With r²SCAN+D3(BJ), we obtain for NbVMo2Se6Te2 (Imm2) a V–neighbour distance averaged over the 6 closest atoms of 2.530 Å. With PBEsol, we obtain for Te on the Bi site (next to 3 Al and 1 Ga) in GaAlBi2 (R3m) (substituted fraction x = 1/14) (remark: doubtful) an energy of substitution of -0.41 eV. Calculations on Cd on the In site (site 2 of 2) in In3Ga2AlAs6 (P2) (substituted fraction x = 1/6) with r²SCAN+rVV10+SOC (remark: doubtful: it includes the strain energy of another functional's geometry) yield an energy of substitution of 1.00 eV. Calculations on Nb5Ge3 (Fmmm) with r²SCAN+SOC yield an average DOS within approximately ±0.4 eV of the Fermi level of 0.405 states/eV per atom. Calculations on the CsYbI3(001) surface (Pnma) (12.5 Å thick layer) with r2SCAN yield an E_vac − E_CBM of 2.38 eV. With PBEsol, we obtain for Pb on the In site in InGaO3 II (Pb doping level: 16.7%) (remark: doubtful) a cell spin magnetic moment of 0.125 μ_B and a largest local spin magnetic moment μ_spin of 0.028 μ_B. Calculations on Li4Tl2ICl5 (I-42m) with HSE06 yield a calculated E_gap of 4.44 eV. With HSE06, we obtain for Ag on the Au site in AuGeAs2 (I-42d) (substituted fraction x = 1/8) an energy of substitution of 0.25 eV. Calculations on neutral interstitial H in hexagonal NbB2 (24-atom supercell, Nb-rich conditions) with AM05 (remark: doubtful: it includes the strain energy of another functional's geometry) yield a defect formation enthalpy ΔH_f of 2.07 eV. Calculations on a film, in (100) orientation, of CaInN (~11 Å thick, indexed on the ordered crystal's axes) with HSE06 yield an average DOS within approximately ±0.2 eV of the Fermi level of 0.111 states/eV per atom. With HSE06, we obtain for BaSn2Ge2 (I4/mmm) (remark: doubtful: it includes the strain energy of another functional's geometry) a formation energy of -0.23 eV atom⁻¹. Calculations on the half-Heusler MgPdSb(110) surface (11.1 Å thick layer) with r2SCAN yield a calculated E_gap of 0.00 eV. Calculations on the Ba2MgAl2As4(010) surface (C2/m) (4.0 Å thick layer) with r²SCAN+rVV10 yield an E_vac − E_CBM of 2.15 eV. With rVV10, we obtain for a neutral Te antisite on the W site in NbWS3Te (Pm) (supercell size: 36 atoms, reference: pure elements) a defect formation enthalpy ΔH_f of 3.45 eV. Calculations on GdFe2 (Fd-3m) with PBEsol+DMFT yield a largest long-lived d-shell local moment in the paramagnetic state of 1.186 μ_B and a maximum instantaneous local moment of a d shell of 2.102 μ_B. With r2SCAN, we obtain for a neutral vacant O site (site 3 of 4) in LaTi2AlO6 (Pmc2_1) (40 atoms/cell) a maximum atomic displacement in the host lattice of 0.086 Å. Calculations on a 2D form of Sc2Bi2Sb2Te9 (Cm) (2L) with r²SCAN+rVV10 yield an E_vac − E_CBM of 4.23 eV. With r²SCAN+D3(BJ)-ATM+SOC, we obtain for a neutral Ti antisite on the Ga site (site 1 of 2) in TiGa6 (P6_3/mmc) (28-atom supercell, Ga-rich conditions) a defect formation enthalpy ΔH_f of 1.44 eV. Calculations on a neutral vacant Ni site (next to 4 Co and 8 Ni) in CoNi6Sb (P4/mmm) (32 atoms/cell) with PBEsol yield an average DOS within approximately ±0.4 eV of the Fermi level of 1.164 states/eV per atom, a degree of spin polarisation around E_F of -53.17 %, a cell spin magnetic moment of 16.25 μ_B and a largest local spin magnetic moment μ_spin of 1.882 μ_B. With HSE06, we obtain for Cd4ZnS5 (Imm2) a formation energy of -0.77 eV atom⁻¹. With r2SCAN, we obtain for Y4CN (Imma) a formation energy of -0.87 eV atom⁻¹. With r²SCAN+SOC, we obtain for N substituting for C (site 2 of 3) in NbSi4C5 (I-4m2) (1 in 25) (remark: doubtful: it includes the strain energy of another functional's geometry) an energy of substitution of -0.88 eV. Calculations on Sr3RuC4 (C2/m) with r²SCAN+SOC yield an average DOS within approximately ±0.2 eV of the Fermi level of 0.135 states/eV per atom. With r²SCAN+D3(BJ)-ATM, we obtain for the Cu3Al(10-10) surface (P6_3/mmc) (8.9 Å thick layer) a work function of 4.56 eV.